DFT (PBEsol) predicts that zinc-blende GaSb (F-43m) (-0.75% biaxial strain in the (110) plane) has a min. optical phonon freq. at Γ (imag. as negative) of 214.6 cm^-1.

DFT-LDA gives CaAl2 (I4/mmm) a min. optical phonon freq. at Γ (imag. as negative) of 177.2 cm^-1.

MACE-MPA-0 (machine-learned potential) predicts that ScGaAl2Se6 (R3) has a min. optical phonon freq. at Γ (imag. as negative) of 67.94 cm^-1.

DFT-LDA predicts that Ta2MoHg (Fm-3m) has a min. optical phonon freq. at Γ (imag. as negative) of 117.0 cm^-1.